According to DFT-PBEsol, an O substitutional on F (O_F) (site 2 of 2) in tetragonal RbAgF3 (space group I4/mcm) (with 4.17% oxygen) has a density of states within about 0.4 eV of the Fermi level of 0.353 states/eV per atom.
At the HSE12s level, tetragonal AuAg2In (space group P4/mmm) shows a density of states within about 0.4 eV of the Fermi level of 0.286 states/eV per atom.
According to optB86b-vdW, a Mn substitutional on Ir (Mn_Ir) (site 1 of 2) in orthorhombic TaIr (space group Pmma) (1-in-12 replacement) has a density of states within about 0.4 eV of the Fermi level of 0.831 states/eV per atom.
At the DFT (LDA) level, the neutral H interstitial (H_i) in orthorhombic UCo2Si2 (space group Fmmm) (30-atom simulation cell) shows a density of states within about 0.4 eV of the Fermi level of 1.714 states/eV per atom, a spin polarisation near the Fermi level of 5.08 %, a net spin moment of the cell of 4.98 μB and a largest spin moment on one atom of 1.208 μB.
At the DFT-r2SCAN level, a neutral Nb vacancy (14-fold site) in Nb3Ru4Ga (space group R-3m) (32-atom cell) shows a density of states within about 0.4 eV of the Fermi level of 0.555 states/eV per atom.
According to TASK, tetragonal MnReIr8 (space group P4/m) has a density of states within about 0.4 eV of the Fermi level of 0.741 states/eV per atom, a spin polarisation near the Fermi level of 1.37 % and a largest spin moment on one atom of 3.945 μB.
According to DFT-r2SCAN, a neutral In vacancy defect (Vac_In) (13-fold site) in monoclinic Ag4CuIn (space group Cm) (36-atom simulation cell) has a density of states within about 0.4 eV of the Fermi level of 0.276 states/eV per atom.
At the DFT-HSE06 level, Li2RhGa (space group F-43m) shows a density of states within about 0.4 eV of the Fermi level of 0.243 states/eV per atom.
At the AM05 level, tetragonal Sr2Au4ZnAl3 (space group P-4m2) shows a density of states within about 0.4 eV of the Fermi level of 0.498 states/eV per atom.
According to DFT-HSE06, Sc2CuSe4 (space group I41/amd) has a density of states within about 0.4 eV of the Fermi level of 0.352 states/eV per atom.
At the DFT-r2SCAN level, a Pb substitutional on W (Pb_W) in orthorhombic tungsten monophosphide (1-in-16 replacement) shows a density of states within about 0.4 eV of the Fermi level of 0.487 states/eV per atom.
At the SCAN level, a neutral Os vacancy defect (Vac_Os) in cubic ThOs2 (space group Fd-3m) (24-atom simulation cell) shows a density of states within about 0.4 eV of the Fermi level of 0.945 states/eV per atom.
At the DFT-HSE06 level, a Sn substitutional on Sb (Sn_Sb) in orthorhombic HfNb2Sb (space group Cmcm) (with 25% tin) shows a density of states within about 0.4 eV of the Fermi level of 0.518 states/eV per atom.
At the DFT-r2SCAN level, trigonal Co2NiCu3 (space group P3m1) shows a density of states within about 0.4 eV of the Fermi level of 0.691 states/eV per atom, a spin polarisation near the Fermi level of -54.92 % and a largest spin moment on one atom of 1.971 μB.
At the DFT-r2SCAN level, Ag substituting for Rh (site 5 of 7) in RhCo (space group P3m1) (4.76% Ag) shows a density of states within about 0.4 eV of the Fermi level of 1.041 states/eV per atom, a spin polarisation near the Fermi level of -29.02 %, a net spin moment of the cell of 49.07 μB and a largest spin moment on one atom of 2.167 μB.
At the DFT-PBEsol level, MnIr4 (space group I4/m) (remark: not the ground state) shows a density of states within about 0.4 eV of the Fermi level of 0.999 states/eV per atom, a spin polarisation near the Fermi level of 10.52 %, a shear modulus (Hill average) of 209.5 GPa, a Young's modulus (Hill average) of 512.4 GPa, an elastic constant C11 of 556.2 GPa and an elastic constant C12 of 164.1 GPa.
At the DFT-r2SCAN level, Tl4SSe (space group P-1) shows a density of states within about 0.4 eV of the Fermi level of 0.060 states/eV per atom, a shear modulus (Hill average) of 7.46 GPa, a Young's modulus (Hill average) of 19.38 GPa, a Poisson's ratio (Hill average) of 0.299, a longitudinal speed of sound in a polycrystal of 1.815 km/s and a transverse speed of sound in a polycrystal of 0.973 km/s.
At the DFT (LDA) level, Ti3Cr3CN5 (space group P3m1) (remark: not the ground state) shows a density of states within about 0.4 eV of the Fermi level of 0.657 states/eV per atom, a spin polarisation near the Fermi level of 35.75 % and a largest spin moment on one atom of 2.397 μB.
According to DFT-PBEsol, orthorhombic Sn6PbGeSi4 (space group C222) (remark: doubtful: it relaxed to a cell whose proportions differ from the given one's by over 8%) has a density of states within about 0.4 eV of the Fermi level of 0.080 states/eV per atom and an energy of mixing from Sn3GeSi2 and Sn3PbSi2 in the I-4m2 structure of 4.667 meV/atom.
According to WC, neutral antisite Ag on the Pt sublattice (Ag_Pt) in cubic Mo6PtAg (space group Pm-3) (32-atom simulation cell) has a density of states within about 0.4 eV of the Fermi level of 0.897 states/eV per atom.
According to r2SCAN+D3(BJ), neutral antisite Zn on the Mg sublattice (Zn_Mg) (12-fold site) in monoclinic SrMg8Zn4 (space group C2/m) (26-atom simulation cell) (remark: doubtful) has a density of states within about 0.4 eV of the Fermi level of 0.347 states/eV per atom.
According to rVV10, a Sc substitutional on W (Sc_W) (next to 6 Se) in trigonal TaWSSe3 (space group P3m1) (1-in-6 replacement) has a density of states within about 0.4 eV of the Fermi level of 0.503 states/eV per atom.
At the optB88-vdW level, a Zn substitutional on Ta (Zn_Ta) in rhombohedral tantalum disulphide (TaS2) (space group R-3m) (with 12.5% zinc) (remark: doubtful) shows a density of states within about 0.4 eV of the Fermi level of 0.379 states/eV per atom.
According to HISS, a Zn substitutional on Si (Zn_Si) in tetragonal ditantalum silicide (Ta2Si) (space group I4/mcm) (1-in-8 replacement) has a density of states within about 0.4 eV of the Fermi level of 0.405 states/eV per atom.
At the DFT-HSE06 level, Cd substituting for In in LaPd9In2 (space group P4/mmm) (1 in 4) shows a density of states within about 0.4 eV of the Fermi level of 0.431 states/eV per atom.
According to DFT-r2SCAN, a Ga substitutional on Ge (Ga_Ge) (4-fold site) in orthorhombic ordered CaPd2Sn0.5Ge1.5 (space group C222) (1-in-9 replacement) has a density of states within about 0.4 eV of the Fermi level of 0.437 states/eV per atom.
At the DFT-PBEsol level, trigonal WMoCuAl9 (space group P312) shows a density of states within about 0.4 eV of the Fermi level of 0.478 states/eV per atom.
According to DFT-PBEsol, a Ru substitutional on Zr (Ru_Zr) in cubic zirconium(III) nitride (with 12.5% ruthenium) has a density of states within about 0.4 eV of the Fermi level of 0.379 states/eV per atom.
According to DFT (LDA), a Ge substitutional on As (Ge_As) in tetragonal Ag2ZnAsS4 (space group I-4) (1-in-4 replacement) (remark: doubtful: the cells may differ in a second way, such as a distortion that only some of them made, so their differences needn't come from the stated change) has a density of states within about 0.4 eV of the Fermi level of 0.185 states/eV per atom.
According to DFT-HSE06, tetragonal BaCaLa2Rh (space group P4/mmm) has a density of states within about 0.4 eV of the Fermi level of 0.779 states/eV per atom.
At the DFT-r2SCAN level, a neutral O vacancy (3-fold site) in Sr2Fe3O3S2 (space group Pbam) (40-atom cell) shows a density of states within about 0.4 eV of the Fermi level of 0.260 states/eV per atom, a spin polarisation near the Fermi level of -67.39 %, a net spin moment of the cell of 45.2 μB and a largest spin moment on one atom of 3.518 μB.
At the HSEsol level, monoclinic MgTi5N6 (space group C2/m) shows a density of states within about 0.4 eV of the Fermi level of 0.242 states/eV per atom.